Computed values

Crystal  Space group  Functional  Formation enthalpy [eV/atom]
KCaAsO₄  Cmcm  DFT (r2SCAN)  -2.27
NbNiH3  Cmcm  DFT (r2SCAN)  -0.19